Computed values

We ran a collision-limit estimate on CCSD(T)//PBE0-D3(BJ) with Lindemann falloff on the gas-phase reaction cyclo[C(CH2CH3)(SiI3)CHCHCHCH] → EtCp + SiI3 (remark: not checked against measurements) and found that its log10 of an upper bound on the rate constant in s⁻¹ (300 °C, in 100 Pa of N2) is -4.8.
When an In dopant on a Si site in Si2CN4 (space group Aea2, no. 41) is calculated with DD-RSH-CAM (remark: a lower state may be missing; a further charge may be stable; this method missed its lab check), the highest stable charge is 1 e.
We ran rev-vdW-DF2 on Hf(OEt)4 adsorbed on bare W(110) (adsorbed as the whole molecule, 0.67 per square nanometre) (remark: the same calculation in r2SCAN+rVV10 missed its lab check; counts from the monomer, though the vapour can be largely dimers) and found that its adsorption energy (negative if bound) is -3.49 eV.
We ran r2SCAN+rVV10 on Mo(CO)6 adsorbed on TiN(111), with a full layer of O in the places of the next N, and H on one O in three (0.93 nm² cell) and found that its change in the cell's dipole moment on adsorption (positive if its positive end points outward) is 0.17 e Å, its change in work function on adsorption is -0.34 eV, its zero-point correction to the adsorption energy is 0.02 eV and its harmonic entropy of adsorption (250 °C, 1 bar) is -171 J/(mol K).
When O interstitial in amorphous InGaZnO4 (cooling rate 3 K/ps) (at a site where it rests at charge 0 as a peroxide ion, with O bonded to Ga at 1.93 Å, Ga at 1.94 Å, and O bonded to In at 2.25 Å, Zn at 2.38 Å, Fermi level at the conduction band minimum, against ½O2) is calculated with r2SCAN (remark: a learned potential made the glass; not checked against measurements, and a related check on crystals missed; a single hole may be bound too weakly; one site in one model), the formation energy (charge -1) is 0.15 eV.
We ran HSE06 on wurtzite-type Al0.67Sc0.33N with lutetium substituted on 12.5% of the cation sites (zero stress, one Al26Sc16Lu6N48 special quasirandom structure (SQS)) and found that its static permittivity perpendicular to c (at fixed strain) is 9.77 and its static permittivity along c (at fixed strain) is 14.64.
When a Fe dopant on a Ga site in β-Ga2O3 (most favourable atomic arrangement for each defect charge) is calculated with r2SCAN (remark: the spin is unsure; not checked against measurements), the relaxation volume (charge +1, Fermi level at the valence band top) is -1.1 Å³ and the relaxation volume (charge +1, Fermi level at the conduction band bottom) is 6.2 Å³.
We ran r2SCAN + Landauer transport on Ag solute at the Ir Σ5(210)[001] STGB (fcc) (substitutional at Ir site, 6.05 solute atoms/nm²) (remark: this method missed its lab check on pure metals' clean boundaries; may not be converged) and found that its specific resistance added to the clean boundary's is 0.387 fΩ m², its specific resistance is 0.843 fΩ m², its mean electron reflection probability is 63.4 % and its Landauer conductance per area is 0.7516 ×10¹⁵ S/m².
When an O atom (bonded to 1 In, 1 Ga and 2 Zn; 3.59 Å from the defect) at an O vacancy holding one H (charge -1; as H on metal; the missing O was bonded to 1 In and 2 Zn; nearest metals Zn at 1.9 Å, Zn at 2.3 Å, Zn at 2.9 Å, In at 2.9 Å and Zn at 3.3 Å) in non-crystalline In–Ga–Zn oxide with [In]:[Ga]:[Zn] = 1:1:2 is calculated with r2SCAN (remark: such values missed their lab check; a learned potential made the glass; it may ionize in a larger cell; metals trap two of the electrons, and in HSE06 such forms are almost never as stable as charge +1; includes a lasting rearrangement of the glass), the quadrupole coupling C_Q of ¹⁷O is -2.90 MHz and the field-gradient asymmetry η is 0.52.
We ran harmonic transition-state theory on rev-vdW-DF2 on the reaction MoCp2* → Mo(Cp)* + (Cp)* on Mo(110) (remark: this method missed its lab check on barriers) and found that its log10 of the forward rate constant in s⁻¹ (200 °C) is 8.1, its log10 of the forward rate constant in s⁻¹ (300 °C) is 9.0, its log10 of the forward rate constant in s⁻¹ (400 °C) is 9.7 and its log10 of the backward rate constant in s⁻¹ (300 °C, per site at unit coverages) is 8.1.
When the loss of one I atom from adsorbed SiHI3 to the Cu(111) surface, leaving SiHI2* and I* is calculated with harmonic transition-state theory on RPBE//rev-vdW-DF2 (remark: it probably has a faster way to split; a reactant or product has no intact minimum; the reactant is unbound in this method, so this means little), the log10 of the forward rate constant in s⁻¹ (200 °C) is 12.1, the log10 of the forward rate constant in s⁻¹ (300 °C) is 12.2 and the log10 of the forward rate constant in s⁻¹ (400 °C) is 12.3.
When Mg on Al's site in zinc-blende AlAs (space group F-43m) (charge -1, no free-carrier scattering, 1e20 defects/cm³) is calculated with HSE06 (partly with r2SCAN force constants) + T-matrix and Boltzmann transport (remark: the same calculation in r2SCAN missed its lab check on dopants that give free carriers), the mean phonon-defect scattering rate from the mass change alone (0.5 THz) is 2e-05 ns⁻¹, the mean phonon-defect scattering rate from the mass change alone (1 THz) is 0.00036 ns⁻¹, the mean phonon-defect scattering rate from the mass change alone (1.5 THz) is 0.0022 ns⁻¹, the mean phonon-defect scattering rate from the mass change alone (2 THz) is 0.0099 ns⁻¹, the mean phonon-defect scattering rate from the mass change alone (3 THz) is 0.11 ns⁻¹ and the mean phonon-defect scattering rate from the mass change alone (4 THz) is 0.11 ns⁻¹.